Formula, Space group, Method, Result, observed
monoclinic RhPdBi4, Cm, DFT-r2SCAN, density 11.31 g/cm³; signed distance to the hull of all other phases (positive above) 45 meV per atom; atomization energy per atom 3.28 eV atom⁻¹; DOS at the Fermi level 0.50 per eV per atom, -
BaMnO2, P3121, r²SCAN+U, density 5.32 g/cm³, -
monoclinic BiSbO4, C2/c, DFT-PBE, density 7.88 g/cm³; signed distance to the hull of all other phases (positive above) -74 meV per atom; atomization energy per atom 4.28 eV atom⁻¹, -
hexagonal CsRbTe2, P-6m2, DFT-r2SCAN, density 3.82 g/cm³; signed distance to the hull of all other phases (positive above) 32 meV per atom; atomization energy per atom 2.51 eV atom⁻¹, -
AgBiS2, R-3m, DFT-PBE, density 7.00 g/cm³; signed distance to the hull of all other phases (positive above) 23 meV per atom; atomization energy per atom 3.03 eV atom⁻¹, "AgBiS2 (phase not stated): density 7.02 g/cm³ (300 K, X-ray density)"
rhombohedral FeNbMoO7, R3, DFT-r2SCAN, density 3.03 g/cm³; atomization energy per atom 5.88 eV atom⁻¹, -
trigonal MnZn2As2, P-3m1, DFT-PBE, density 5.96 g/cm³; signed distance to the hull of all other phases (positive above) 145 meV per atom; atomization energy per atom 2.44 eV atom⁻¹; DOS at the Fermi level 0.14 per eV per atom, -
orthorhombic Li5NdCu2, Cmcm, DFT-r2SCAN, density 3.27 g/cm³; signed distance to the hull of all other phases (positive above) 30 meV per atom; DOS at the Fermi level 0.52 per eV per atom, -
CsFeS2, Immm, DFT-PBE, density 3.52 g/cm³; signed distance to the hull of all other phases (positive above) -59 meV per atom; atomization energy per atom 3.84 eV atom⁻¹, "density 3.64 g/cm³ (X-ray density, X-ray diffraction)"
LaB3O6, P21, DFT-r2SCAN, density 5.01 g/cm³; signed distance to the hull of all other phases (positive above) 12 meV per atom, "LaB3O6 (C2/c): density 4.2 g/cm³ (single crystal, X-ray density, X-ray diffraction)"
orthorhombic VOBr2, Imm2, r²SCAN+rVV10, density 4.45 g/cm³; signed distance to the hull of all other phases (positive above) -38 meV per atom; atomization energy per atom 4.33 eV atom⁻¹, -
rhombohedral SrPbU2O8, R-3m, r²SCAN+rVV10, density 9.04 g/cm³; signed distance to the hull of all other phases (positive above) 1 meV per atom; atomization energy per atom 6.42 eV atom⁻¹, -
KNa5Nb2O8, P1, DFT-r2SCAN, density 2.92 g/cm³; signed distance to the hull of all other phases (positive above) 50 meV per atom; atomization energy per atom 4.99 eV atom⁻¹, -
tetragonal RbPoF5, I4mm, DFT-r2SCAN, density 2.86 g/cm³; signed distance to the hull of all other phases (positive above) 145 meV per atom; atomization energy per atom 3.52 eV atom⁻¹, -
tetragonal CaMnNi4As4, I-4m2, r²SCAN+rVV10, density 6.31 g/cm³; signed distance to the hull of all other phases (positive above) 128 meV per atom; atomization energy per atom 4.19 eV atom⁻¹; DOS at the Fermi level 0.59 per eV per atom, -
orthorhombic RbNb2O4, Cmc21, DFT-r2SCAN, density 5.18 g/cm³; signed distance to the hull of all other phases (positive above) 22 meV per atom; atomization energy per atom 6.14 eV atom⁻¹; DOS at the Fermi level 0.47 per eV per atom, -
LiCr3O8, Pnnm, r²SCAN+U, density 3.46 g/cm³; signed distance to the hull of all other phases (positive above) -13 meV per atom, -
wurtzite ZnO, -, DFT-r2SCAN, density 5.72 g/cm³; atomization energy per atom 3.79 eV atom⁻¹, "density 5.68 g/cm³ (zincite, specific gravity), cohesive energy 728.18 kJ/mol (atomisation enthalpy at 298 K)"
orthorhombic Ta2C, Pnnm, DFT-PBE, density 14.87 g/cm³; atomization energy per atom 8.62 eV atom⁻¹; DOS at the Fermi level 0.27 per eV per atom, "Ta2C (hexagonal): cohesive energy 8.58 eV per atom (atomization energy from thermochemical data at 298 K); Ta2C (phase not stated): density 15.1 g/cm³ (298 K, specific gravity relative to water)"
rhombohedral ScMoO3(PO4), R3, r²SCAN+U, density 2.68 g/cm³; signed distance to the hull of all other phases (positive above) 50 meV per atom, -
orthorhombic BaFe2S3, Amm2, DFT-r2SCAN, density 4.25 g/cm³; atomization energy per atom 4.61 eV atom⁻¹, -
rhombohedral CdF2, R-3m, r²SCAN+rVV10, density 6.28 g/cm³; signed distance to the hull of all other phases (positive above) 87 meV per atom; atomization energy per atom 3.48 eV atom⁻¹, "CdF2 (Fm-3m): density 6.382 g/cm³ (293 K, given as specific gravity), cohesive energy 229.8 kcal/mol"
tetragonal Rb3Au2, P4/mbm, DFT-r2SCAN, density 5.36 g/cm³; atomization energy per atom 2.07 eV atom⁻¹; DOS at the Fermi level 0.41 per eV per atom, -
AuSbF8, P-1, r²SCAN+rVV10, density 5.52 g/cm³; signed distance to the hull of all other phases (positive above) 29 meV per atom; atomization energy per atom 3.27 eV atom⁻¹, -